Calculated properties

PET-OMat-S (machine-learned potential) run on monoclinic Sn2BiSb3Te8 in Pm, No. 6 (remark: doubtful: it includes the strain energy of another functional's geometry) finished: ΔEf = -0.20 eV per atom
MACE-MPA-0 (machine-learned potential) run on monoclinic ordered Hf0.5Ti0.5Se2 in Pc, No. 7 finished: B0 = 45 GPa